First-principles data

δ-MoN (P63mc), O substituting for N (site 2 of 2), 12.5% O
functional: rVV10
DOS within ~0.4 eV of E_F: 0.380 states/eV per atom

TaNb2MoAs8 (Cm), Al substituting for As (next to 3 Nb and 2 Ta), 12.5% Al
functional: SCAN
DOS within ~0.4 eV of E_F: 0.337 states/eV per atom